Relaxed structures from a DFT study of Te on Sb's site at the Ga core of the 30° Shockley partial in GaSb (F-43m)

They can include metastable forms and reference structures, such as a clean host or a free molecule. Learned potentials proposed many of the starting structures, and made any amorphous part.

The defect in the perfect supercell (Ga288Sb287Te), relaxed in r2SCAN:
576
Lattice="22.5373 -21.2484 0 22.5373 21.2484 0 0 0 17.3492" pbc="T T T"
Sb 22.538 -18.592 -0.001
Ga 25.042 -17.709 0
Sb 25.039 -15.053 0
Sb 17.53 -15.049 -0.001
Ga 20.034 -14.164 -0.001
Ga 27.542 -14.172 0.003
Sb 12.521 -11.509 -0.001
Sb 20.032 -11.508 -0.001
Sb 27.537 -11.515 0.001
Ga 15.024 -10.623 -0.001
Ga 22.535 -10.623 0.001
Ga 30.04 -10.638 0.015
Sb 15.024 -7.968 -0.001
Sb 22.534 -7.967 0
Ga 10.017 -7.084 0
Ga 17.527 -7.081 0
Ga 25.035 -7.079 0.004
Sb 10.017 -4.428 -0.001
Sb 17.527 -4.426 0
Sb 25.036 -4.424 0.001
Sb 40.072 -4.423 0.002
Ga 5.011 -3.542 0
Ga 12.52 -3.542 0
Ga 20.03 -3.54 0.001
Ga 27.536 -3.535 0.005
Ga 35.07 -3.527 0.013
Sb 5.01 -0.887 -0.001
Sb 12.521 -0.886 0
Sb 20.032 -0.884 0
Sb 27.542 -0.882 0
Sb 35.061 -0.876 0.001
Sb 42.573 -0.883 0
Ga 0.004 0.001 0
Ga 7.513 -0.003 0
Ga 15.023 0 0.001
Ga 22.535 0.001 0.001
Ga 30.044 0.004 0.003
Ga 37.567 0.007 0.002
Sb 7.512 2.653 0
Sb 15.025 2.656 0
Sb 22.537 2.656 -0.001
Sb 30.05 2.658 -0.001
Sb 37.564 2.66 -0.001
Ga 10.016 3.535 0.001
Ga 17.529 3.54 0
Ga 25.041 3.542 -0.001
Ga 32.553 3.543 0
Ga 40.069 3.545 0
Sb 10.014 6.193 0.003
Sb 17.531 6.196 0
Sb 32.555 6.197 -0.001
Ga 12.517 7.072 -0.001
Ga 20.035 7.082 -0.001
Ga 27.547 7.082 -0.001
Ga 35.058 7.084 -0.001
Sb 12.534 9.738 0.019
Sb 20.037 9.738 0
Sb 27.547 9.737 -0.001
Ga 15.043 10.615 0
Ga 22.541 10.625 -0.001
Ga 30.051 10.623 -0.001
Sb 15.031 13.271 0.016
Sb 22.54 13.28 -0.001
Sb 30.051 13.278 -0.001
Ga 17.54 14.173 -0.001
Ga 25.044 14.166 0
Sb 25.044 16.821 -0.001
Ga 20.042 17.711 -0.001
Ga 32.503 -7.045 0.09
Ga 21.287 -17.706 2.169
Sb 21.284 -15.051 2.168
Sb 28.794 -15.056 2.171
Ga 16.277 -14.164 2.168
Ga 23.788 -14.166 2.17
Sb 16.277 -11.509 2.167
Sb 23.786 -11.511 2.168
Sb 31.295 -11.518 2.177
Ga 11.268 -10.624 2.168
Ga 18.78 -10.623 2.169
Ga 26.288 -10.625 2.172
Sb 11.268 -7.969 2.168
Sb 18.779 -7.967 2.168
Sb 26.291 -7.969 2.168
Sb 33.824 -7.979 2.184
Ga 13.772 -7.082 2.169
Ga 21.282 -7.081 2.17
Ga 28.792 -7.078 2.177
Ga 36.32 -7.068 2.18
Sb 6.261 -4.429 2.168
Sb 13.772 -4.427 2.168
Sb 21.282 -4.426 2.169
Sb 28.793 -4.425 2.169
Sb 36.318 -4.418 2.176
Ga 8.765 -3.544 2.168
Ga 16.275 -3.54 2.169
Ga 23.784 -3.539 2.171
Ga 31.294 -3.539 2.177
Ga 38.824 -3.533 2.172
Sb 1.254 -0.886 2.168
Sb 8.765 -0.888 2.168
Sb 16.276 -0.885 2.169
Sb 23.787 -0.884 2.169
Sb 31.303 -0.884 2.167
Sb 38.818 -0.88 2.17
Ga 3.758 -0.002 2.169
Ga 11.268 -0.003 2.169
Ga 18.779 0 2.17
Ga 26.289 0.003 2.17
Ga 33.805 0.005 2.171
Ga 41.323 0.004 2.169
Sb 3.756 2.653 2.168
Sb 11.268 2.654 2.169
Sb 18.781 2.656 2.168
Sb 26.293 2.657 2.168
Sb 33.806 2.659 2.168
Sb 41.32 2.658 2.168
Ga 6.259 3.536 2.17
Ga 13.771 3.539 2.169
Ga 21.285 3.541 2.168
Ga 28.797 3.542 2.168
Ga 36.311 3.544 2.169
Sb 13.772 6.198 2.171
Sb 21.287 6.196 2.167
Sb 28.799 6.197 2.167
Sb 36.311 6.199 2.167
Ga 8.759 7.072 2.173
Ga 16.277 7.079 2.169
Ga 23.791 7.082 2.167
Ga 31.302 7.083 2.168
Sb 16.282 9.736 2.175
Sb 23.791 9.737 2.167
Sb 31.302 9.738 2.168
Ga 11.257 10.612 2.18
Ga 18.786 10.624 2.169
Ga 26.295 10.623 2.168
Sb 18.782 13.28 2.17
Sb 26.294 13.278 2.168
Ga 21.288 14.167 2.168
Ga 28.798 14.164 2.168
Sb 21.288 16.822 2.168
Ga 23.793 17.707 2.168
Sb 22.537 -18.593 4.337
Ga 25.041 -17.709 4.338
Sb 25.039 -15.054 4.337
Sb 17.529 -15.05 4.336
Ga 20.032 -14.165 4.337
Ga 27.541 -14.17 4.34
Sb 12.521 -11.51 4.336
Sb 20.032 -11.51 4.337
Sb 27.54 -11.514 4.339
Ga 15.024 -10.623 4.337
Ga 22.534 -10.624 4.338
Ga 30.04 -10.627 4.345
Sb 15.024 -7.968 4.337
Sb 22.536 -7.969 4.337
Sb 30.045 -7.971 4.34
Ga 10.016 -7.084 4.337
Ga 17.527 -7.081 4.338
Ga 25.038 -7.082 4.339
Ga 32.542 -7.076 4.343
Sb 10.016 -4.429 4.337
Sb 17.527 -4.426 4.338
Sb 25.038 -4.427 4.338
Sb 32.555 -4.423 4.339
Sb 40.071 -4.424 4.339
Ga 5.009 -3.544 4.337
Ga 12.519 -3.543 4.337
Ga 20.029 -3.54 4.339
Ga 27.539 -3.539 4.34
Ga 35.057 -3.533 4.343
Sb 5.009 -0.889 4.337
Sb 12.52 -0.887 4.337
Sb 20.031 -0.884 4.338
Sb 27.544 -0.885 4.337
Sb 35.06 -0.88 4.338
Sb 42.573 -0.884 4.337
Ga 0.003 0 4.337
Ga 7.512 -0.005 4.338
Ga 15.023 0 4.338
Ga 22.534 0.001 4.338
Ga 30.047 0 4.338
Ga 37.564 0.005 4.339
Sb 7.511 2.651 4.338
Sb 15.024 2.656 4.337
Sb 22.537 2.656 4.337
Sb 30.05 2.655 4.335
Sb 37.563 2.659 4.337
Ga 10.014 3.535 4.339
Ga 17.528 3.54 4.337
Ga 25.04 3.541 4.337
Ga 32.553 3.543 4.337
Ga 40.067 3.544 4.337
Sb 10.014 6.192 4.34
Sb 17.529 6.196 4.337
Sb 25.042 6.196 4.336
Sb 32.554 6.198 4.336
Ga 12.516 7.078 4.34
Ga 20.034 7.082 4.335
Ga 27.546 7.082 4.337
Ga 35.058 7.084 4.337
Sb 12.521 9.735 4.342
Sb 20.035 9.737 4.336
Sb 27.546 9.737 4.336
Ga 15.024 10.625 4.34
Ga 22.54 10.623 4.336
Ga 30.05 10.623 4.337
Sb 15.03 13.281 4.343
Sb 22.538 13.278 4.336
Sb 30.049 13.278 4.337
Ga 17.534 14.17 4.34
Ga 25.042 14.164 4.337
Sb 25.043 16.819 4.337
Ga 20.038 17.71 4.338
Ga 21.286 -17.707 6.506
Sb 21.284 -15.052 6.505
Sb 28.795 -15.056 6.506
Ga 16.277 -14.165 6.506
Ga 23.787 -14.167 6.506
Sb 16.276 -11.509 6.505
Sb 23.786 -11.511 6.506
Sb 31.299 -11.514 6.507
Ga 11.269 -10.625 6.506
Ga 18.779 -10.623 6.506
Ga 26.287 -10.625 6.507
Ga 33.799 -10.625 6.507
Sb 11.268 -7.97 6.505
Sb 18.781 -7.968 6.505
Sb 26.289 -7.97 6.507
Sb 33.807 -7.969 6.505
Ga 13.772 -7.083 6.506
Ga 21.284 -7.082 6.507
Ga 28.789 -7.079 6.507
Ga 36.309 -7.077 6.507
Sb 6.261 -4.43 6.505
Sb 13.772 -4.428 6.505
Sb 21.283 -4.427 6.506
Sb 28.794 -4.426 6.506
Sb 36.313 -4.423 6.505
Ga 8.764 -3.545 6.506
Ga 16.275 -3.541 6.507
Ga 23.785 -3.54 6.507
Ga 31.295 -3.537 6.507
Ga 38.818 -3.536 6.507
Sb 1.253 -0.886 6.505
Sb 8.764 -0.889 6.506
Sb 16.275 -0.885 6.506
Sb 23.788 -0.885 6.506
Sb 31.302 -0.884 6.505
Sb 38.817 -0.882 6.505
Ga 3.757 -0.002 6.506
Ga 11.267 -0.004 6.507
Ga 18.778 0 6.507
Ga 26.29 0.001 6.506
Ga 33.804 0.005 6.506
Ga 41.322 0.003 6.506
Sb 3.755 2.653 6.505
Sb 11.268 2.652 6.506
Sb 18.78 2.656 6.505
Sb 26.293 2.655 6.505
Sb 33.806 2.658 6.505
Sb 41.319 2.657 6.505
Ga 6.258 3.537 6.506
Ga 13.771 3.538 6.507
Ga 21.283 3.541 6.506
Ga 28.797 3.54 6.505
Ga 36.31 3.544 6.506
Sb 13.773 6.195 6.506
Sb 21.285 6.197 6.504
Sb 28.798 6.195 6.504
Sb 36.31 6.199 6.505
Ga 8.759 7.077 6.508
Ga 16.276 7.081 6.505
Ga 23.789 7.082 6.505
Ga 31.301 7.082 6.505
Sb 16.279 9.737 6.505
Sb 23.791 9.737 6.504
Sb 31.302 9.737 6.505
Ga 18.783 10.624 6.504
Ga 26.295 10.623 6.505
Sb 18.785 13.28 6.505
Sb 26.293 13.278 6.506
Ga 21.289 14.167 6.506
Ga 28.797 14.163 6.506
Sb 21.288 16.821 6.505
Ga 23.792 17.707 6.506
Sb 22.538 -18.593 8.674
Ga 25.041 -17.709 8.674
Sb 25.039 -15.053 8.674
Sb 17.529 -15.05 8.674
Ga 20.033 -14.165 8.674
Ga 27.542 -14.169 8.674
Sb 12.521 -11.511 8.674
Sb 20.031 -11.509 8.674
Sb 27.541 -11.513 8.674
Ga 15.024 -10.624 8.674
Ga 22.534 -10.623 8.674
Ga 30.041 -10.626 8.671
Sb 15.024 -7.969 8.674
Sb 22.536 -7.968 8.675
Sb 30.046 -7.97 8.673
Ga 10.017 -7.085 8.674
Ga 17.527 -7.083 8.674
Ga 25.038 -7.081 8.676
Ga 32.544 -7.077 8.669
Sb 10.017 -4.429 8.674
Sb 17.528 -4.427 8.674
Sb 25.037 -4.426 8.675
Sb 32.555 -4.424 8.672
Sb 40.071 -4.425 8.673
Ga 5.01 -3.543 8.675
Ga 12.52 -3.544 8.675
Ga 20.03 -3.541 8.675
Ga 27.538 -3.538 8.673
Ga 35.057 -3.534 8.67
Sb 5.009 -0.888 8.674
Sb 12.52 -0.888 8.675
Sb 20.032 -0.886 8.674
Sb 27.544 -0.885 8.674
Sb 35.06 -0.881 8.672
Sb 42.573 -0.884 8.674
Ga 0.003 0.001 8.674
Ga 7.512 -0.004 8.675
Ga 15.022 -0.001 8.676
Ga 22.534 0.001 8.675
Ga 30.047 0 8.675
Ga 37.565 0.004 8.673
Sb 7.511 2.652 8.674
Sb 15.023 2.656 8.676
Sb 22.536 2.656 8.673
Sb 30.05 2.655 8.674
Sb 37.564 2.659 8.673
Ga 10.014 3.535 8.675
Ga 17.527 3.54 8.675
Ga 25.04 3.542 8.674
Ga 32.553 3.543 8.674
Ga 40.068 3.544 8.674
Sb 10.015 6.192 8.674
Sb 17.529 6.196 8.673
Sb 25.042 6.197 8.672
Sb 32.554 6.197 8.673
Ga 12.518 7.077 8.675
Ga 20.033 7.082 8.673
Ga 27.546 7.082 8.673
Ga 35.058 7.083 8.674
Sb 12.524 9.734 8.669
Sb 20.035 9.738 8.672
Sb 27.547 9.737 8.673
Ga 15.027 10.623 8.675
Ga 22.54 10.624 8.673
Ga 30.051 10.622 8.674
Sb 15.031 13.279 8.668
Sb 22.538 13.28 8.675
Sb 30.05 13.278 8.674
Ga 17.535 14.169 8.674
Ga 25.043 14.165 8.676
Sb 25.043 16.82 8.674
Ga 20.038 17.71 8.674
Ga 21.287 -17.705 10.843
Sb 28.795 -15.056 10.842
Sb 21.285 -15.05 10.842
Ga 16.277 -14.165 10.843
Ga 23.789 -14.166 10.843
Sb 16.277 -11.509 10.842
Sb 23.786 -11.51 10.842
Sb 31.297 -11.518 10.836
Ga 11.269 -10.625 10.843
Ga 18.78 -10.623 10.843
Ga 26.288 -10.624 10.841
Sb 11.269 -7.97 10.842
Sb 18.779 -7.968 10.843
Sb 26.293 -7.969 10.845
Sb 33.822 -7.979 10.828
Ga 13.772 -7.084 10.843
Ga 21.282 -7.081 10.843
Ga 28.794 -7.076 10.838
Ga 36.318 -7.069 10.829
Sb 6.262 -4.429 10.842
Sb 13.772 -4.428 10.842
Sb 21.282 -4.426 10.843
Sb 28.792 -4.424 10.843
Sb 36.318 -4.419 10.835
Ga 8.766 -3.543 10.843
Ga 16.275 -3.542 10.844
Ga 23.784 -3.539 10.843
Ga 31.293 -3.539 10.835
Ga 38.824 -3.534 10.841
Sb 1.254 -0.885 10.842
Sb 8.765 -0.888 10.843
Sb 16.276 -0.887 10.843
Sb 23.787 -0.884 10.843
Sb 31.303 -0.885 10.844
Sb 38.818 -0.88 10.841
Ga 3.758 -0.002 10.843
Ga 11.268 -0.004 10.844
Ga 18.779 0 10.843
Ga 26.289 0.003 10.842
Ga 33.806 0.005 10.839
Ga 41.323 0.004 10.843
Sb 3.756 2.654 10.843
Sb 11.268 2.653 10.843
Sb 18.78 2.655 10.842
Sb 26.293 2.657 10.842
Sb 33.807 2.658 10.841
Sb 41.32 2.659 10.842
Ga 6.259 3.536 10.843
Ga 13.77 3.539 10.846
Ga 21.284 3.542 10.842
Ga 28.796 3.542 10.842
Ga 36.311 3.543 10.842
Sb 13.773 6.198 10.844
Sb 21.286 6.197 10.84
Sb 28.798 6.197 10.841
Sb 36.311 6.198 10.842
Ga 8.76 7.073 10.841
Ga 16.278 7.079 10.843
Ga 23.79 7.083 10.842
Ga 31.302 7.082 10.843
Sb 16.283 9.736 10.839
Sb 23.792 9.738 10.841
Sb 31.303 9.737 10.842
Ga 11.258 10.613 10.83
Ga 18.787 10.624 10.842
Ga 26.296 10.623 10.842
Sb 18.782 13.28 10.844
Sb 26.296 13.279 10.842
Ga 21.288 14.168 10.845
Ga 28.8 14.164 10.843
Sb 21.289 16.823 10.842
Ga 23.794 17.708 10.843
Ga 32.503 -7.045 12.928
Sb 22.538 -18.591 13.011
Ga 25.042 -17.708 13.012
Sb 25.041 -15.052 13.011
Sb 17.53 -15.049 13.011
Ga 20.034 -14.164 13.011
Ga 27.544 -14.17 13.012
Sb 12.521 -11.51 13.011
Sb 20.032 -11.509 13.011
Sb 27.537 -11.513 13.011
Ga 15.025 -10.624 13.011
Ga 22.535 -10.623 13.012
Ga 30.04 -10.635 12.998
Sb 15.024 -7.969 13.011
Sb 22.534 -7.968 13.011
Sb 30.029 -7.979 13.021
Ga 10.017 -7.084 13.011
Ga 17.527 -7.082 13.012
Ga 25.036 -7.08 13.011
Sb 10.018 -4.429 13.011
Sb 17.527 -4.427 13.012
Sb 25.036 -4.425 13.012
Sb 32.557 -4.403 13.018
Sb 40.073 -4.422 13.009
Ga 5.012 -3.542 13.012
Ga 12.521 -3.543 13.012
Ga 20.03 -3.54 13.012
Ga 27.535 -3.535 13.009
Ga 35.066 -3.528 12.997
Sb 5.01 -0.887 13.011
Sb 12.521 -0.888 13.012
Sb 20.031 -0.884 13.012
Sb 27.542 -0.882 13.011
Sb 35.06 -0.876 13.009
Sb 42.574 -0.882 13.011
Ga 0.004 0.002 13.012
Ga 7.513 -0.003 13.012
Ga 15.024 -0.002 13.012
Ga 22.534 0.002 13.012
Ga 30.045 0.003 13.01
Ga 37.567 0.005 13.011
Sb 7.512 2.653 13.012
Sb 15.025 2.654 13.011
Sb 22.536 2.657 13.01
Sb 30.05 2.657 13.01
Sb 37.564 2.659 13.011
Ga 10.016 3.535 13.013
Ga 17.529 3.538 13.012
Ga 25.04 3.543 13.011
Ga 32.554 3.542 13.011
Ga 40.068 3.544 13.011
Sb 10.014 6.193 13.01
Sb 17.532 6.195 13.01
Sb 25.042 6.198 13.01
Sb 32.555 6.197 13.011
Ga 12.517 7.072 13.017
Ga 20.036 7.082 13.011
Ga 27.546 7.083 13.011
Ga 35.058 7.083 13.011
Sb 12.535 9.738 12.989
Sb 20.039 9.738 13.009
Sb 27.547 9.738 13.01
Ga 15.042 10.616 13.014
Ga 22.543 10.625 13.01
Ga 30.051 10.623 13.011
Sb 15.031 13.272 12.991
Sb 22.542 13.28 13.01
Sb 30.051 13.278 13.011
Ga 17.54 14.174 13.017
Ga 25.046 14.166 13.012
Sb 25.045 16.822 13.011
Ga 20.042 17.712 13.012
Ga 21.286 -17.706 15.18
Sb 21.285 -15.051 15.18
Sb 28.796 -15.052 15.181
Ga 16.277 -14.164 15.18
Ga 23.789 -14.166 15.181
Sb 16.277 -11.509 15.179
Sb 23.787 -11.51 15.18
Sb 31.278 -11.511 15.18
Ga 11.269 -10.625 15.18
Ga 18.78 -10.622 15.18
Ga 26.289 -10.624 15.182
Sb 11.269 -7.97 15.18
Sb 18.78 -7.967 15.18
Sb 26.284 -7.968 15.182
Te 33.808 -7.967 15.181
Ga 13.772 -7.083 15.18
Ga 21.282 -7.081 15.181
Ga 28.779 -7.069 15.183
Ga 36.405 -7.046 15.179
Sb 6.262 -4.428 15.18
Sb 13.773 -4.428 15.18
Sb 21.282 -4.426 15.181
Sb 28.787 -4.419 15.181
Sb 36.306 -4.403 15.178
Ga 8.766 -3.543 15.18
Ga 16.275 -3.541 15.181
Ga 23.784 -3.538 15.181
Ga 31.283 -3.528 15.182
Ga 38.828 -3.538 15.181
Sb 1.255 -0.884 15.18
Sb 8.766 -0.888 15.18
Sb 16.276 -0.885 15.181
Sb 23.787 -0.883 15.18
Sb 31.301 -0.877 15.18
Sb 38.815 -0.883 15.18
Ga 3.759 0 15.181
Ga 11.269 -0.003 15.181
Ga 18.779 0 15.181
Ga 26.289 0.003 15.18
Ga 33.806 0.004 15.181
Ga 41.322 0.002 15.181
Sb 3.757 2.656 15.18
Sb 11.269 2.653 15.181
Sb 18.782 2.656 15.18
Sb 26.293 2.657 15.179
Sb 33.807 2.658 15.179
Sb 41.319 2.657 15.18
Ga 6.261 3.538 15.181
Ga 13.772 3.536 15.181
Ga 21.285 3.542 15.18
Ga 28.796 3.542 15.179
Ga 36.311 3.544 15.18
Sb 13.776 6.194 15.182
Sb 21.287 6.197 15.179
Sb 28.799 6.197 15.178
Sb 36.311 6.199 15.179
Ga 8.765 7.072 15.182
Ga 16.281 7.075 15.18
Ga 23.791 7.083 15.179
Ga 31.302 7.082 15.18
Sb 16.289 9.733 15.181
Sb 23.792 9.739 15.179
Sb 31.303 9.737 15.179
Ga 11.269 10.518 15.179
Ga 18.792 10.625 15.179
Ga 26.296 10.624 15.18
Sb 18.788 13.28 15.181
Sb 26.296 13.279 15.18
Ga 21.294 14.169 15.18
Ga 28.8 14.165 15.18
Sb 21.291 16.824 15.179
Ga 23.796 17.709 15.18
Sb 30.03 -7.981 17.342
Sb 32.56 -4.402 17.342
Sb 25.043 6.197 17.347
